{"compound": "W", "space_group": "Pm-3n", "system": "solute Ru atoms", "method": "RPBE on r²SCAN geometries", "remark": "the same calculation in r2SCAN missed its lab check on differences between solutes", "equilibrium activation energy for diffusion by the vacancy mechanism, relative to its most stable site [eV]": 6.28}